First-principles data

reaction 1/2 [Cu(iPr-amd)]2(g) + 1/2 AlH3(N(CH3)3)(g) → Cu(s) + 1/2 AlH2(iPr-amd)(g) + 1/2 HiPr-amd(g) + 1/2 N(CH3)3(g), HiPr-amd: N,N'-diisopropylacetamidine, iPr-amd: N,N'-diisopropylacetamidinate / rev-vdW-DF2 (remark: this method missed its lab check, putting depositions too far uphill) / E_elec(products) − E_elec(reactants) -0.91 eV / Gibbs free energy of reaction at 200 °C and 1 bar partial pressure of each gas -1.38 eV / Gibbs free energy of reaction at 300 °C and 1 bar partial pressure of each gas -1.48 eV / Gibbs free energy of reaction at 400 °C and 1 bar partial pressure of each gas -1.57 eV
reaction Co(acac)2(g) + 1/2 chd(g) → Co(s) + 9/2 C2H4(g) + 4 CO(g), acac: acetylacetonate, chd: 1,3-cyclohexadiene / optB88-vdW//rev-vdW-DF2 (remark: this method missed its lab check, putting depositions too far uphill) / E_elec(products) − E_elec(reactants) 6.74 eV / Gibbs free energy of reaction at 200 °C and 1 bar partial pressure of each gas 0.71 eV / Gibbs free energy of reaction at 300 °C and 1 bar partial pressure of each gas -0.42 eV / Gibbs free energy of reaction at 400 °C and 1 bar partial pressure of each gas -1.53 eV